{"formula": "MnPdO4", "sg": "P21/c", "case": "Pt(Pd) defect, sublattice concentration 1/6", "xc": "r2SCAN+rVV10", "net spin moment of the cell [μB]": 0.000, "largest spin moment on one atom [μB]": 2.519}